First-principles data

DFT (PBE) gives monoclinic ZrGeSi4N8 (#6) a mean electron mass of 0.69 m_e. rSCAN predicts that trigonal Al3NP2 (#156) has a calculated smallest direct gap of 0.575 eV. DFT (r2SCAN) gives marcasite-type ruthenium diantimonide (+2% (001) biaxial strain, out-of-plane dimension fixed) (remark: without LO-TO splitting) a top optical phonon of 221 cm-1. DFT (PBE) gives cubic TaPb2RuO6 (#225) a calculated band gap of 0.0 eV. PBE0 predicts that orthorhombic InSc4N5 (#71) (+2.4% [001] uniaxial strain) has a calculated band gap of 2.2 eV. CHGNet 0.3.0 (machine-learned potential) gives tetragonal AlRuLa2O6 (#123) a volume of 12 Å³/atom. DFT (PBEsol) predicts that a sheet of MoSeTe (+1.2% biaxial strain in its plane) has a lowest optical phonon at the zone centre (negative if imaginary) of 136.9 cm⁻¹. DFT (r2SCAN) gives Cu2ScGaO4 (P-3m1) a shear modulus (Hill average) of 53.30 GPa, a Young's modulus (Hill average) of 143.7 GPa, an elastic constant C11 of 225.4 GPa, an elastic constant C12 of 83.47 GPa and an elastic constant C13 of 107.4 GPa. rev-vdW-DF2 gives monoclinic Ge4SSe2Te (#6) (-0.5% [010] uniaxial strain) a calculated band gap of 0.6 eV. DFT-LDA gives tetragonal LaMg7 (#123) (+2% isotropic strain within the (001) plane) a calculated band gap of 0.0 eV. MACE-MPA-0 (machine-learned potential) gives CsLi6BiO6 (R-3m) an elastic constant C44 of 51.43 GPa, a Poisson's ratio (Hill average) of 0.236, a longitudinal speed of sound in a polycrystal of 5.743 km/s, a transverse speed of sound in a polycrystal of 3.377 km/s and an elastic Debye temperature of 489.6 K. MS2 gives tetragonal TiPbO2Se (#99) a calculated smallest direct gap of 1.310 eV.